[r2SCAN+rVV10] AsTe3 (space group Cmmm): arsenic electric field gradient (Vzz) = -1.00 ×10²¹ V/m², EFG asymmetry (As) = 0.36, absolute value of the nuclear quadrupole coupling constant of arsenic = 7.49 MHz, highest zero-field quadrupole resonance frequency of the As nuclei = 3.82 MHz
[DFT (r2SCAN)] MgAl (space group I41/a): magnesium electric field gradient (Vzz) = -0.67 ×10²¹ V/m², EFG asymmetry (Mg) = 0.60, absolute value of the nuclear quadrupole coupling constant of magnesium = 3.20 MHz, highest zero-field quadrupole resonance frequency of the Mg nuclei = 0.905 MHz, aluminum electric field gradient (Vzz) = 0.66 ×10²¹ V/m², EFG asymmetry (Al) = 0.79
[r2SCAN+rVV10] BaCaN (space group R3m): barium electric field gradient (Vzz) = -16.0 ×10²¹ V/m², EFG asymmetry (Ba) = 0.00, absolute value of the nuclear quadrupole coupling constant of barium = 91.0 MHz, highest zero-field quadrupole resonance frequency of the Ba nuclei = 45.5 MHz, calcium electric field gradient (Vzz) = 1.25 ×10²¹ V/m², EFG asymmetry (Ca) = 0.00
[DFT (r2SCAN)] Ta4CrMn3 (space group P4/mmm): chromium electric field gradient (Vzz) = 1.42 ×10²¹ V/m², EFG asymmetry (Cr) = 0.00, absolute value of the nuclear quadrupole coupling constant of chromium = 5.15 MHz, highest zero-field quadrupole resonance frequency of the Cr nuclei = 2.57 MHz
[r2SCAN+rVV10] C21H16Cl2O (space group P-1): oxygen electric field gradient (Vzz) = -17.1 ×10²¹ V/m², EFG asymmetry (O) = 0.06, absolute value of the nuclear quadrupole coupling constant of oxygen = 10.6 MHz, highest zero-field quadrupole resonance frequency of the O nuclei = 3.16 MHz
[r2SCAN+rVV10] BaPdAgSb2 (space group I-4m2): antimony electric field gradient (Vzz) = 24.0 ×10²¹ V/m², EFG asymmetry (Sb) = 0.02, absolute value of the nuclear quadrupole coupling constant of antimony = 316 MHz, highest zero-field quadrupole resonance frequency of the Sb nuclei = 94.7 MHz
[DFT (r2SCAN)] Rb3Zn2F9 (space group R-3c): rubidium electric field gradient (Vzz) = 1.30 ×10²¹ V/m², EFG asymmetry (Rb) = 0.35, absolute value of the nuclear quadrupole coupling constant of rubidium = 4.20 MHz, highest zero-field quadrupole resonance frequency of the Rb nuclei = 2.14 MHz, zinc electric field gradient (Vzz) = -0.36 ×10²¹ V/m², EFG asymmetry (Zn) = 0.00
[r2SCAN+rVV10] ZrNbSe4 (space group C2/m): zirconium electric field gradient (Vzz) = -4.76 ×10²¹ V/m², EFG asymmetry (Zr) = 0.33, absolute value of the nuclear quadrupole coupling constant of zirconium = 20.3 MHz, highest zero-field quadrupole resonance frequency of the Zr nuclei = 5.95 MHz, niobium electric field gradient (Vzz) = -5.98 ×10²¹ V/m², EFG asymmetry (Nb) = 0.39